Computed values

r2SCAN with HSE06 band edges run on zinc-blende ZnSe, nitrogen-for-selenium substitution, in the growth limit that most favours this defect finished: formation energy with Fermi level at valence band top (charge +1) = 3.52 eV, formation energy with Fermi level at valence band top (charge 0) = 2.79 eV, formation energy with Fermi level at valence band top (charge -1) = 2.90 eV
r2SCAN+rVV10 with HSE06 band edges run on SnBa₃P₃ (space group #14), interstitial hydrogen atom, in the growth limit that most favours this defect finished: formation energy with Fermi level at valence band top (charge +1) = 0.44 eV, formation energy with Fermi level at valence band top (charge 0) = 1.58 eV, formation energy with Fermi level at valence band top (charge -1) = 1.65 eV
r2SCAN with HSE06 band edges run on Au₂CaO₄ (space group #88), lanthanum-for-calcium substitution, host decomposition products as atomic reservoirs (remark: further charges may be stable) finished: formation energy with Fermi level at valence band top (charge +1) = -1.73 eV
r2SCAN with HSE06 band edges run on orthorhombic iron(II) disulfide, interstitial hydrogen atom, in the growth limit that most favours this defect finished: formation energy with Fermi level at valence band top (charge +1) = 1.22 eV, formation energy with Fermi level at valence band top (charge 0) = 2.79 eV, formation energy with Fermi level at valence band top (charge -1) = 3.98 eV
r2SCAN with HSE06 band edges run on normal spinel magnesium aluminum oxide, antisite magnesium on the aluminum sublattice, in the growth limit that most favours this defect (remark: further charges may be stable) finished: formation energy with Fermi level at valence band top (charge +1) = 2.18 eV, formation energy with Fermi level at valence band top (charge 0) = 1.72 eV, formation energy with Fermi level at valence band top (charge -1) = 3.39 eV
r2SCAN+rVV10 with HSE06 band edges run on C₂₈H₂₂N₂O₁₈Sm₂ (space group #2), vacancy on the hydrogen sublattice, chemical potentials from equilibrium with the compound's decomposition products, position 2i, (x, y, z) = (0.43, 0.39, 0.93) finished: formation energy with Fermi level at valence band top (charge +1) = 2.45 eV, formation energy with Fermi level at valence band top (charge 0) = 2.22 eV, formation energy with Fermi level at valence band top (charge -1) = 5.21 eV
r2SCAN with HSE06 band edges run on CuAu-type copper indium sulfide, nitrogen-for-sulfur substitution, in the growth limit that most favours this defect finished: formation energy with Fermi level at valence band top (charge +1) = 3.63 eV, formation energy with Fermi level at valence band top (charge 0) = 2.98 eV, formation energy with Fermi level at valence band top (charge -1) = 3.16 eV
r2SCAN+rVV10 with HSE06 band edges run on BiSb3Te6 (space group Cm), interstitial Sb, in the growth that favours it most (remark: further charges may be stable) finished: formation energy with Fermi level at valence band top (charge +3) = 1.06 eV, formation energy with Fermi level at valence band top (charge 0) = 2.42 eV, formation energy with Fermi level at valence band top (charge -1) = 3.12 eV